We ran r2SCAN meta-GGA on intermetallic Ca₅Sn₂ (Cccm) and found that its average volume per atom is 32.5 Å³/atom.
We ran r2SCAN meta-GGA on the nickel gallium germanide NiGaGe (F4̄3m) and found that its shear modulus μ is 46 GPa and its modulus of elasticity is 121 GPa.
When a (331) slab of Heusler AlPd₂Sc is calculated with r2SCAN meta-GGA, the WF is 3.67 eV.
When intermetallic Ba₃Au₄Ga₄ (Immm) is calculated with r2SCAN meta-GGA, the shear modulus μ is 17 GPa and the modulus of elasticity is 46 GPa.
When ZnHfN2 (P3m1) is calculated with evGW0, the calculated VBM–CBM gap is 3.50 eV.
We ran r2SCAN meta-GGA on the strontium zirconium oxide SrZr₅O₁₁ (P2₁/c) and found that its average volume per atom is 14.6 Å³/atom.
When intermetallic UCoSn (P6̄2m) is calculated with r2SCAN meta-GGA, the particle elongation (Gibbs–Wulff construction) is 1.
When the calcium zinc fluoride CaZn₂F₆ (Pbcn) is calculated with r2SCAN meta-GGA, the crystal density is 4.33 g/cc, the E_hull (compound itself excluded from the hull) is 10 meV per atom and the energy of cohesion is 4.28 eV per atom.
We ran r2SCAN meta-GGA on Sr7Sn3O2 (Cmmm) and found that its heat of formation is -1.45 eV per atom.
We ran HSE06 (on a learned potential's structures, which DFT didn't relax again where its forces were small, with any size correction from that potential's own relaxations, and in HSE06's lattice) on Ca₂FGeNaO₄ (Pnma) (ion: H, by: interstitial, directions: 3) and found that its energy barrier for interstitial hydrogen migration in three dimensions with the HSE06 hybrid functional is 0.937 eV.
We ran r²SCAN+rVV10 on BaLaCuTe3 (Pnma) and found that its calculated smallest valence-to-conduction band separation at the same k-point is 1.00 eV.
We ran r2SCAN meta-GGA on Fe5Ge2 (C2/m) and found that its average volume per atom is 12.5 Å³/atom.
When intermetallic Ni₅Cu₇ (P3̄m1) is calculated with r2SCAN meta-GGA, the B_0 is 184 GPa.
We ran r2SCAN meta-GGA on intermetallic Ti₂Ag (I4/mmm) and found that its calculated VBM–CBM gap is 0.00 eV.
When the calcium hafnium oxide Ca₂HfO₄ (Pbam) is calculated with r²SCAN, with faces that a learned potential relaxed and DFT didn't, the E_form of a 5 nm particle from MLFF-relaxed slabs not re-relaxed in DFT is -3.383 eV per atom.
When ZnHfB4C16N16 (P-3m1) is calculated with r²SCAN+rVV10, the shear modulus μ is 8 GPa and the modulus of elasticity is 22 GPa.